First-principles data

According to PBEsol, Si: silicon with 3 O added, structure bdfbb0 has an energy relative to the initial configuration of -0.58 eV.